## tetragonal AgIn$_{2}$SbTe$_{2}$ (I$\bar{4}$m2), temperature: 300, bands: hse06, doping: 20
Boltzmann transport at a constant relaxation time (r2SCAN's bands fitted to HSE06's, with spin-orbit coupling) results
maximum p-type power factor at room temperature (τ = 10 fs): 4.7 μW/(cm K²)
best-axis power factor S²σ at optimal hole doping at room temperature for a relaxation time of 10 fs: 4.9 μW/(cm K²)
p-type PF_best/PF_worst at room temperature and the optimal doping for the best axis: 1.1